Calculated properties

[HSE06 hybrid DFT] tetragonal Zr4RuRh(101) surface (P4/mmm), 15.6 Å thin film: workfunction = 2.99 eV
[HSE06 hybrid DFT] rhombohedral CaLaFe2O6 (R32), La_Ca[0] center, supercell size: 40 atoms, reference: pure elements (remark: doubtful: it includes the strain energy of another functional's geometry): defect formation energy = -3.02 eV
[r2SCAN meta-GGA] triclinic Hf2TaS4Se2 (P-1), Cl_Se center, 1 out of 8 (remark: doubtful: it includes the strain energy of another functional's geometry): energy of substitution = -0.86 eV
[DFT-LDA] tetragonal Ti2Ag (I4/mmm): density of states N(E) averaged over approximately EF ± 0.4 eV = 0.849 states/eV per atom
[GGA-PBEsol] Hf3AlN (Cmcm), Pb substituting for Al, 1 in 6: energy of substitution = 0.82 eV
[OFR2] TiCr2Te6 (C2/m) (remark: doubtful: it includes the strain energy of another functional's geometry): E_form = -0.44 eV/atom
[r2SCAN meta-GGA] monoclinic Hf4MoGe3 (C2/c), Zn_Ge center (next to 2 Ge and 8 Hf), 1 out of 12: a-axis length = 11.68 Å, length of lattice vector b = 10.42 Å, cell parameter along the c axis = 5.266 Å, average distance from the impurity site to the 10 nearest atoms = 2.737 Å, relative variation of the volume per atom = 0.031 %
[GGA-PBEsol] BiGaO3 (Pmc21), (010) surface, 5.9 Å film: ionization potential = 5.24 eV
[r2SCAN meta-GGA] tetragonal In3S4 (I4_1/amd), W_In center (6-fold site), 1 out of 12: energy of substitution = 0.70 eV
[r2SCAN meta-GGA] orthorhombic Pd5In2Ge(100) surface (Pbam), 14.0 Å thin film: surface energy per unit area = 1.04 J m-2
[r2SCAN meta-GGA] rhombohedral Ge3Te4 (R-3m) (remark: doubtful): density of states N(E) averaged over approximately EF ± 0.2 eV = 0.494 states/eV per atom
[r2SCAN meta-GGA] hexagonal Mg2RuIn (P6_3/mmc): E_form = -0.08 eV/atom
[HSEsol] tetragonal Nb2Au3(110) surface (I4/mmm), 8.1 Å thin film (remark: doubtful: it includes the strain energy of another functional's geometry): surface energy per unit area = 1.93 J m-2
[GGA-PBEsol] trigonal LaNiO6At (P312), Zr_La center, 1 out of 6: net magnetic moment of the simulation cell (spin only) = 0.933 μB, maximum spin magnetic moment on a single atom = 0.110 μB
[optB88-vdW] tetragonal Zr2AuAg(110) surface (P4mm), 7.4 Å thin film: density of states N(E) averaged over approximately EF ± 0.2 eV = 0.954 states/eV per atom
[HISS] tetragonal HfTa2Si2 (P4/mbm): density of states N(E) averaged over approximately EF ± 0.4 eV = 0.189 states/eV per atom